First-principles data

| compound | space group | case | method | remark | result |
|---|---|---|---|---|---|
| MgSnSb | P1 | neutral magnesium vacancy (site 1 of 2), pure-element reservoirs, 24-atom supercell | DFT-LDA | doubtful: it includes the strain energy of another functional's geometry | formation energy 1.93 eV |
| SrIn2Bi | - | (100) slab, ~10 Å thick, indexed on the ordered crystal's axes | TM | - | work function 3.41 eV |
| Pt2Al | - | (100) slab, ≈11 Å thick, Pt → Pd substitution at the outermost Pt sites | r²SCAN | - | density of states within about 0.2 eV of the Fermi level 0.337 states/eV per atom |
| Pb2SBr2 | Cmcm | sheet, 2 layers | r2SCAN+rVV10 | - | mean distance to the nearest neighbour 2.879 Å; height between the outermost atoms 11.98 Å; mean spacing of the layers 6.828 Å |